Computed values

Calculations on a (110) slab of Co1 Ni2 Pt3 (P4/mmm, no. 123) (7.5 Å thick film) with LDA (remark: doubtful: it includes the strain energy of another functional's geometry) yield a surface energy of 2.86 J/m².
Calculations on InAsS4 (P2/m) with PBE+D3(BJ) yield a mean spacing of the layers of 5.565 Å.
Calculations on Al5 Co4 Nb3 (Pm, no. 6) with SevenNet-0 (machine-learned potential) yield a volume of 14.2 Å³ per atom.
Calculations on Cd1 Mg1 O3 Zn1 (Cmc2_1, no. 36) with PBE yield a lattice constant a of 3.401 Å, a lattice constant b of 18.11 Å, a lattice constant c of 5.312 Å, a density of 5.079 g/cm³, a mean distance to the nearest neighbour of 2.031 Å and a mean distance from O to its 4 nearest neighbours of 2.081 Å.
Calculations on the (11-20) surface of Ga4AlSb5 (R3m) (4.4 Å film) with PBE yield a mean distance to the nearest neighbour of 2.646 Å, a distance between the film's outermost nuclei of 2.807 Å and a shortest distance between two atoms of 2.642 Å.
With PBEsol, we obtain for La1 Pd1 Pt4 (Cmmm, no. 65) a volume of 18.2 Å³ per atom.
With HSE06, we obtain for the point defect Se_As in B3 AlAs (1-in-16 replacement) (remark: doubtful) a net spin moment of the cell of 0.000 μB and a largest spin moment on one atom of 0.000 μB.
With r2SCAN, we obtain for ordered MgSn0.25Si0.75N2 (P3m1, no. 156) a theoretical band gap of 1.34 eV.